Calculated properties

Crystal  Symmetry  Theory  Net magnetic moment [μB/atom]
NaLiMnSe2  P3m1  r²SCAN  0.00
NaPtPuO6  P-31c  r²SCAN  0.11
CaCu3Sn4O12  Im-3  r²SCAN  0.15
SrMnCoP2  I-4m2  r²SCAN  0.38